Calculations on Sc substituting for one Ru atom in the first layer of the Ru(0001) surface with rev-vdW-DF2 (remark: this method missed its lab check on pure metals) yield a Sc-for-Ru substitution energy vs. solid scandium and ruthenium of -1.77 eV and a seg. energy (ref. like site at depth 4.2 Å, negative favors this site) of -1.57 eV.